DFT results

According to PBEsol, Rb2Li2SeS [P4mm] (1/1 superlattice) has a calculated E_g of 2.58 eV.